DFT results

We ran MACE-MPA-0 (machine-learned potential) on PtPbSTe (R3m) and found that its frequency of the lowest Γ-point optical mode (negative values denote imaginary frequencies) is 19.01 1/cm. When TiO2 (P42/mnm) is measured, the shear modulus is 112.4 GPa (rutile, 298 K, isotropic average), the Young's modulus is 283 GPa (rutile, ceramic) and the Poisson's ratio is 0.28 (rutile). When rutile TiO2 (P42/mnm) is calculated with GFN1-xTB (tight binding), the VRH shear modulus G is 87.84 GPa, the VRH Young's modulus is 219.3 GPa, the energy difference ΔE with respect to the C2/m phase is 8.28 meV/atom and the Poisson's ratio (Voigt–Reuss–Hill average) is 0.248. We ran DFT (LDA) on Mg6S5Se (P3m1) and found that its harmonic mean of the directional hole effective masses is 0.652 m_0. When Cs5Sr2Bi3 (I4/mmm) is calculated with r2SCAN+rVV10 (remark: doubtful: the gap is so narrow that the bands may be inverted), the CBM effective mass is 0.16 m_0. When LiZrNbAg (Pmm2) (+1% biaxial strain in the (100) plane) is calculated with WC, the N(E) within ~0.2 eV of EF is 0.978 states/eV per atom. We ran DFT (PBEsol) on Nb3WO8 (Immm) and found that its heat of formation is -2.47 eV atom⁻¹. We ran MS2 on ScGeSbTe4 (F222) and found that its calculated bandgap is 0.00 eV. We ran DFT (PBEsol) on PtSn4 (Ccce) and found that its N(E) within ~0.2 eV of EF is 0.316 states/eV per atom. When BaSrHfTiO6 (F-43m) (at 5 GPa) is calculated with DFT (PBEsol), the lattice parameter a is 8.008 Å, the mass density is 7.079 g/cm³, the nearest-neighbor distance averaged over all atoms is 2.136 Å, the shortest center-to-vertex distance in the Hf coordination polyhedron is 2.056 Å, the longest center-to-vertex distance in the Hf coordination polyhedron is 2.056 Å and the relative change in volume ΔV/V0 is -2.611 %. When PbSi11 (Cm) is calculated with DFT (PBE), the heat of formation is 0.12 eV atom⁻¹. We ran rev-vdW-DF2 on natroxalate (NaCO2) (remark: doubtful) and found that its harmonic mean of the directional hole effective masses is 5.366 m_0. We ran PBE+U on EuIr3Ge7 (R-3c) and found that its total magnetic moment per atom is 0.00 μ_B/atom. We ran MACE-MPA-0+D3(BJ) (machine-learned potential) on ScGa3O6 (Cm) and found that its heat of formation is -2.43 eV atom⁻¹. We ran AM05 on CoNiCuAl3 (Amm2) and found that its heat of formation is -0.51 eV atom⁻¹. When scheelite-type yttrium chromate(V) (+2% biaxial strain in the (001) plane, other dimensions held) is calculated with SCAN, the total magnetic moment per atom is 0.17 μ_B/atom. We ran DFT (PBEsol) on Ag6ZnSn (Pmm2) and found that its N(E) within ~0.2 eV of EF is 0.326 states/eV per atom, its VRH shear modulus G is 27.58 GPa, its VRH Young's modulus is 76.19 GPa, its Poisson's ratio (Voigt–Reuss–Hill average) is 0.381, its longitudinal wave velocity of the polycrystalline aggregate is 3.772 km s⁻¹ and its isotropic aggregate VS is 1.651 km s⁻¹. We ran HSE06@PBE on Pb2AlNbO6 (P4/mmm) (+2% biaxial strain in the (001) plane) and found that its calculated bandgap is 2.36 eV. We ran PET-OMat-S+D3(BJ) (machine-learned potential) on In2AlGaSb3As (Amm2) and found that its cell volume per atom is 30.2 Å3/atom. We ran DFT (LDA) on NaInTe2 (I4/mcm) and found that its C11 is 29.06 GPa, its C12 is 31.76 GPa, its C13 is 12.28 GPa, its C33 is 72.97 GPa and its C44 is 9.63 GPa. When NaLaTi2O6 (Fm-3m) is calculated with DFT (r2SCAN), the heat of formation is -3.34 eV atom⁻¹. We ran PBEsol+D3(BJ) on In2SeS (P-3m1) (-0.5% biaxial strain in the (0001) plane) and found that its calculated bandgap is 0.66 eV. We ran WC on TaWCo6 (P4/mmm) and found that its N(E) within ~0.2 eV of EF is 0.945 states/eV per atom. We ran SevenNet-l3i5 (machine-learned potential) on In4Sb3N (P-43m) and found that its cell volume per atom is 30.9 Å3/atom. We ran DFT (PBE) on lithium calcium aluminum fluoride (LiCAF) (+2% biaxial strain in the (0001) plane, other dimensions held) and found that its nearest-neighbor distance averaged over all atoms is 1.923 Å, its shortest center-to-vertex distance in the F coordination polyhedron is 1.842 Å and its longest center-to-vertex distance in the F coordination polyhedron is 2.081 Å. When Pt3S4Se2 (P-3m1) is calculated with rVV10, the mass density is 8.009 g/cm³, the nearest-neighbor distance averaged over all atoms is 2.472 Å, the lattice parameter a is 3.685 Å, the unit-cell parameter c is 15.36 Å and the average Pt-site bond length (6 nearest neighbors) is 2.480 Å. We ran HSE06@PBE on BaFI (F-43m) and found that its calculated direct gap Eg,dir is 6.605 eV. When Cd2Zn2SSe3 (Pm) is calculated with SevenNet-l3i5 (machine-learned potential), the VRH shear modulus G is 16.58 GPa, the VRH Young's modulus is 44.91 GPa, the Poisson's ratio (Voigt–Reuss–Hill average) is 0.354, the longitudinal wave velocity of the polycrystalline aggregate is 3.830 km s⁻¹, the isotropic aggregate VS is 1.819 km s⁻¹ and the θD from elastic constants is 206.0 K. When a two-dimensional (2D) nanosheet of Bi3SbSe2Te4 (-0.75% biaxial strain in its plane) is calculated with RPBE (remark: doubtful), the valence band maximum below the vacuum level is 5.55 eV. We ran DFT (PBEsol) on Ni2GeSi (P2_1) (-1% biaxial strain in the (001) plane) and found that its N(E) within ~0.2 eV of EF is 0.370 states/eV per atom, its elastic strain energy is 1.112 meV/atom and its mean in-plane stress σ∥ (positive = tensile) is -1.426 GPa. When Pb2ZrGeN4 (Cm) (-1% biaxial strain in the (100) plane) is calculated with DFT (PBEsol), the harmonic mean of the directional hole effective masses is 0.747 m_0, the elastic strain energy is 1.650 meV/atom and the mean in-plane stress σ∥ (positive = tensile) is -1.498 GPa. We ran vdW-DF-C09 on WMo3Se3Te5 (P3m1) and found that its harmonic mean of the directional hole effective masses is 1.005 m_0. We ran DFT (PBEsol) on HfTi4Al2N7 (R3m) (remark: doubtful: it includes the strain energy of another functional's geometry) and found that its heat of formation is -1.73 eV atom⁻¹.